Simulation summary

Within GGA-PBEsol, the (010) surface of Nb2AsP (space group Imm2) (5.1 Å film) is found to have an average nearest-neighbor distance of 2.497 Å, a slab thickness between the outermost nuclei of 3.404 Å and a closest atom–atom distance of 2.444 Å.

Within GGA-PBEsol, huebnerite MnWO₄(001) (7.5 Å film) is found to have an average nearest-neighbor distance of 1.860 Å, a slab thickness between the outermost nuclei of 6.816 Å and a closest atom–atom distance of 1.778 Å.

Within GGA-PBEsol, LiSbF₂Br₂(100) (space group Pmn2₁) (3.9 Å film) is found to have an average nearest-neighbor distance of 2.146 Å, a slab thickness between the outermost nuclei of 3.216 Å and a closest atom–atom distance of 1.838 Å.

Within GGA-PBEsol, Al₆P₄SbAs(010) (space group Cm) (6.0 Å film) is found to have an average nearest-neighbor distance of 2.379 Å, a slab thickness between the outermost nuclei of 4.347 Å and a closest atom–atom distance of 2.330 Å.

Within GGA-PBEsol, the (11-20) surface of α-GeTe (space group R3m) (6.2 Å film) is found to have an average nearest-neighbor distance of 2.670 Å, a slab thickness between the outermost nuclei of 4.034 Å and a closest atom–atom distance of 2.564 Å.

TaInS₂(11-20) (space group P-6m2) (10.0 Å film) was studied in GGA-PBE, where its average nearest-neighbor distance equals 2.550 Å, its slab thickness between the outermost nuclei equals 8.546 Å and its closest atom–atom distance equals 2.342 Å.

Within GGA-PBEsol, the (010) surface of MgIn2Sb (space group Cm) (8.2 Å film) is found to have an average nearest-neighbor distance of 2.968 Å, a slab thickness between the outermost nuclei of 7.254 Å and a closest atom–atom distance of 2.902 Å.

YCu₂Er(110) (space group Fm-3m) (4.8 Å film) was studied in GGA-PBEsol, where its average nearest-neighbor distance equals 2.725 Å, its slab thickness between the outermost nuclei equals 3.007 Å and its closest atom–atom distance equals 2.711 Å.

Si₂CN₄(100) (space group Aea2) (5.5 Å film) was studied in GGA-PBE, where its average nearest-neighbor distance equals 1.468 Å, its slab thickness between the outermost nuclei equals 4.210 Å and its closest atom–atom distance equals 1.202 Å.

MgZnO₂(11-20) (space group R3m) (4.9 Å film) was studied in GGA-PBE, where its average nearest-neighbor distance equals 1.904 Å, its slab thickness between the outermost nuclei equals 3.270 Å and its closest atom–atom distance equals 1.862 Å.

Within GGA-PBE, TiO₂(001) (space group Pnma) (4.5 Å film) is found to have an average nearest-neighbor distance of 1.866 Å, a slab thickness between the outermost nuclei of 3.204 Å and a closest atom–atom distance of 1.813 Å.

Within GGA-PBE, the (100) surface of GeSc2Te4 (space group I-4m2) (5.9 Å film) is found to have an average nearest-neighbor distance of 2.783 Å, a slab thickness between the outermost nuclei of 3.756 Å and a closest atom–atom distance of 2.752 Å.

The (110) surface of chalcopyrite LiInTe2 (space group I-42d) (11.5 Å film) was studied in GGA-PBE, where its average nearest-neighbor distance equals 2.758 Å, its slab thickness between the outermost nuclei equals 9.992 Å and its closest atom–atom distance equals 2.674 Å.

Within GGA-PBE, AlGa₃N₄(010) (space group Cm) (8.0 Å film) is found to have an average nearest-neighbor distance of 1.890 Å, a slab thickness between the outermost nuclei of 6.514 Å and a closest atom–atom distance of 1.801 Å.

A (110) slab of CoTi (about 12 Å thick, with Pt for the outermost Ti) was studied in GGA-PBEsol, where its average nearest-neighbor distance equals 2.420 Å, its vertical distance between the top and bottom atoms equals 10.32 Å and its substituent–host NN distance in the slab equals 2.546 Å.

Within GGA-PBEsol, TaNbW₂O₈(010) (space group Cmm2) (7.0 Å film) is found to have an average nearest-neighbor distance of 1.942 Å, a slab thickness between the outermost nuclei of 6.918 Å and a closest atom–atom distance of 1.852 Å.

Within r²SCAN+D3(BJ), a nanosheet of InSbSeTe₂ (space group R3m) (3 layers) is found to have an average nearest-neighbor distance of 2.922 Å, a vertical distance between the top and bottom atoms of 26.77 Å and an average interlayer distance d of 9.997 Å.

Within GGA-PBEsol, fergusonite YNbO₄(010) (space group C2/c) (5.5 Å film) is found to have an average nearest-neighbor distance of 1.905 Å, a slab thickness between the outermost nuclei of 4.626 Å and a closest atom–atom distance of 1.840 Å.

FeNiB₂(010) (space group Pmn2₁) (5.2 Å film) was studied in GGA-PBE (remark: doubtful), where its average nearest-neighbor distance equals 1.919 Å, its slab thickness between the outermost nuclei equals 4.063 Å and its closest atom–atom distance equals 1.801 Å.

BaSrSi₄(110) (space group C222₁) (6.7 Å film) was studied in r2SCAN meta-GGA, where its average nearest-neighbor distance equals 2.632 Å, its slab thickness between the outermost nuclei equals 5.512 Å and its closest atom–atom distance equals 2.340 Å.

Within GGA-PBEsol, Zr₂VN₃(10-10) (space group P-3m1) (8.1 Å film) (remark: doubtful) is found to have an average nearest-neighbor distance of 2.054 Å, a slab thickness between the outermost nuclei of 6.983 Å and a closest atom–atom distance of 1.853 Å.

Within GGA-PBEsol, K₂MgCl₄(100) (space group I4/mmm) (9.8 Å film) is found to have an average nearest-neighbor distance of 2.629 Å, a slab thickness between the outermost nuclei of 7.787 Å and a closest atom–atom distance of 2.422 Å.

rock-salt ScP(001) (space group Fm-3m) (5.3 Å film) was studied in GGA-PBEsol, where its average nearest-neighbor distance equals 2.601 Å, its slab thickness between the outermost nuclei equals 2.809 Å and its closest atom–atom distance equals 2.601 Å.

Within GGA-PBEsol, CoCu(11-20) (space group R-3m) (4.9 Å film) is found to have an average nearest-neighbor distance of 2.362 Å, a slab thickness between the outermost nuclei of 3.655 Å and a closest atom–atom distance of 2.310 Å.